## HfMoGe (#157), Hf-site Sc, 1 out of 9
DFT-r2SCAN results
density of electronic states g(E) within roughly 0.4 eV on either side of the Fermi level: 0.837 states/eV per atom

## Ti3NbN (#221)
HISS results
density of electronic states g(E) within roughly 0.4 eV on either side of the Fermi level: 0.419 states/eV per atom

## V8Rh (I4/mmm), Ti substituting for V (next to 8 V), 1 in 24
DFT-r2SCAN results
density of electronic states g(E) within roughly 0.4 eV on either side of the Fermi level: 1.128 states/eV per atom

## Mn2CoIn (#216), Co-site Ni, 1 out of 8
DFT-r2SCAN results
remark: doubtful
density of electronic states g(E) within roughly 0.4 eV on either side of the Fermi level: 0.464 states/eV per atom
spin polarisation in the vicinity of the Fermi level: 14.00 %
net spin magnetic moment per cell: 11.73 μB
maximum site-projected spin moment: 3.930 μB

## Sc2Ni3Zn (#194), Sc-site Mg, 1 out of 12
HSE12s results
density of electronic states g(E) within roughly 0.4 eV on either side of the Fermi level: 0.442 states/eV per atom

## Zr3Fe2Cu (#123)
DFT-PBEsol results
density of electronic states g(E) within roughly 0.4 eV on either side of the Fermi level: 0.840 states/eV per atom

## In8P7As (Pmmm)
DFT-PBEsol results
density of electronic states g(E) within roughly 0.4 eV on either side of the Fermi level: 0.477 states/eV per atom

## ordered Ta0.75Nb0.25Ru (#123), Ru-site Ni (site 1 of 4), doped with 6.25% nickel
r²SCAN+rVV10 results
density of electronic states g(E) within roughly 0.4 eV on either side of the Fermi level: 0.770 states/eV per atom

## HfZr2TiSi8 (#38), Zr-site Nb, 1 out of 8
DFT-PBEsol results
density of electronic states g(E) within roughly 0.4 eV on either side of the Fermi level: 0.296 states/eV per atom

## NbAu2 (#191), Nb-site Zn, 1 out of 9
PBEsol+D3(BJ)+SOC results
density of electronic states g(E) within roughly 0.4 eV on either side of the Fermi level: 0.383 states/eV per atom

## Zr3Pd2In (#123), neutral missing Pd atom, simulation box of 24 atoms
DFT-r2SCAN results
density of electronic states g(E) within roughly 0.4 eV on either side of the Fermi level: 0.891 states/eV per atom

## Hf3Ti7Ga3Sb3 (#189)
WC results
density of electronic states g(E) within roughly 0.4 eV on either side of the Fermi level: 0.776 states/eV per atom

## Ba3ZrTa2O9 (#123), O-site N (site 2 of 4), 1 out of 18
DFT-PBEsol results
density of electronic states g(E) within roughly 0.4 eV on either side of the Fermi level: 0.179 states/eV per atom

## Pd5AuAl6 (#10), neutral missing Pd atom (site 2 of 3), simulation box of 24 atoms
DFT-HSE06 results
density of electronic states g(E) within roughly 0.4 eV on either side of the Fermi level: 0.233 states/eV per atom

## CaZn4Ge3 (P4/mmm), Al substituting for Ge (5-fold site), 1 in 12
DFT-PBEsol results
density of electronic states g(E) within roughly 0.4 eV on either side of the Fermi level: 0.207 states/eV per atom

## AuAg7 (Fm-3m), Pt substituting for Ag (next to 12 Ag), 1 in 28
DFT (LDA) results
density of electronic states g(E) within roughly 0.4 eV on either side of the Fermi level: 0.266 states/eV per atom

## Sr2NiZn2P3 (#194), Sr-site Ba, 1 out of 12
DFT-PBEsol results
density of electronic states g(E) within roughly 0.4 eV on either side of the Fermi level: 0.375 states/eV per atom
maximum site-projected spin moment: 0.040 μB

## Pt5ZnAs (P4/mmm)
optB88-vdW results
density of electronic states g(E) within roughly 0.4 eV on either side of the Fermi level: 0.473 states/eV per atom

## Mg2Ir5ZnB2 (#127)
DFT-r2SCAN results
remark: doubtful
density of electronic states g(E) within roughly 0.4 eV on either side of the Fermi level: 0.336 states/eV per atom

## Hf9BiSi5 (#12), pair in the far arrangement
HISS results
density of electronic states g(E) within roughly 0.4 eV on either side of the Fermi level: 0.416 states/eV per atom

## BaHfP2 (#12)
DFT-PBEsol results
density of electronic states g(E) within roughly 0.4 eV on either side of the Fermi level: 0.223 states/eV per atom
modulus of rigidity (Hill average): 45.70 GPa
E_VRH: 114.7 GPa
isotropic Poisson ratio (VRH): 0.255
longitudinal sound velocity v_l (polycrystalline): 4.564 km s⁻¹
aggregate shear-wave velocity V_S: 2.618 km s⁻¹

## La2Cr2C3 (#12)
vdW-DF-cx results
density of electronic states g(E) within roughly 0.4 eV on either side of the Fermi level: 0.703 states/eV per atom

## Zr4Ag (#139), Ag-site Au, 1 out of 5
HSE03 results
density of electronic states g(E) within roughly 0.4 eV on either side of the Fermi level: 0.875 states/eV per atom

## Sc2Mn2FeCo3C2 (#69)
HSE12 results
density of electronic states g(E) within roughly 0.4 eV on either side of the Fermi level: 0.140 states/eV per atom
spin polarisation in the vicinity of the Fermi level: 30.83 %
maximum site-projected spin moment: 3.259 μB